Computed values

## SnZr₄B₂N₂ (P6₃mc, #186), (101̄1)-oriented surface
GGA-PBEsol results
surface energy γ: 2.24 J m⁻²

## KHfO(AsO4) (Pna21), (210) surface
r²SCAN results
surface energy γ: 1.04 J m⁻²

## ZnAgKSiO₄ (Pc, #7), (010)-oriented surface
r²SCAN results
surface energy γ: 0.64 J m⁻²

## Re₃WZr₂ (R3̄, #148), (112̄6)-oriented surface
r²SCAN results
surface energy γ: 3.01 J m⁻²

## Be₃CdSe₄ (P2₁, #4), (403̄)-oriented surface
r²SCAN results
surface energy γ: 0.41 J m⁻²

## Nb₈O (Fmmm, #69), (101)-oriented surface
r²SCAN results
surface energy γ: 2.41 J m⁻²

## NiZrGe half-Heusler, (100)-oriented surface, no spin
r2SCAN+rVV10 results
surface energy γ: 2.38 J m⁻²

## Pd₂Ti (I4/mmm, #139), (110)-oriented surface
r²SCAN results
surface energy γ: 1.64 J m⁻²

## LaTi3NbN5 (Pmmn), (001) surface
GGA-PBEsol results
surface energy γ: 1.07 J m⁻²

## V2Re (I4/mmm), (110) surface
LDA results
surface energy γ: 3.53 J m⁻²

## WRbO₃ (Pm3̄m, #221), (310)-oriented surface
r2SCAN+rVV10 results
surface energy γ: 1.18 J m⁻²

## CoYGeO₅ (Pbam, #55), (201)-oriented surface, no spin
r²SCAN results
surface energy γ: 1.58 J m⁻²

## TeS (P3₁21, #152), (101̄1)-oriented surface
r2SCAN+rVV10 results
surface energy γ: 0.22 J m⁻²

## Tl₃SbS₃ (R3m, #160), (011̄2)-oriented surface
r2SCAN+rVV10 results
surface energy γ: 0.30 J m⁻²

## Ca3Pt2 (P4/mbm), (001) surface
r²SCAN results
surface energy γ: 0.91 J m⁻²

## GaB₄As₅ (I4̄, #82), (100)-oriented surface
r²SCAN results
surface energy γ: 1.26 J m⁻²

## GaRh₂Mg (P6₃/mmc, #194), (101̄6)-oriented surface
r²SCAN results
surface energy γ: 1.55 J m⁻²

## InBe₄Cd₁₅S₂₀ (P1, #1), (011̄)-oriented surface
r²SCAN results
surface energy γ: 0.57 J m⁻²

## Tc₂Mo₂Ti₃ (Cmcm, #63), (061)-oriented surface
r²SCAN results
surface energy γ: 2.77 J m⁻²

## CsCuWTe4 (I-4), (310) surface
r2SCAN+rVV10 results
surface energy γ: 0.28 J m⁻²

## Zr2Sn (P-62m), (11-20) surface
r²SCAN results
surface energy γ: 1.76 J m⁻²

## Ta₂O₅ (ditantalum pentoxide) (Fm3̄m, #225), (110)-oriented surface
r²SCAN results
remark: may be polar
surface energy γ: 0.68 J m⁻²

## PbVO3(OH) (P-1), (010) surface
r2SCAN+rVV10 results
surface energy γ: 0.29 J m⁻²

## AlLi₃P₂ (Cmce, #64), (221)-oriented surface
r2SCAN+rVV10 results
surface energy γ: 0.69 J m⁻²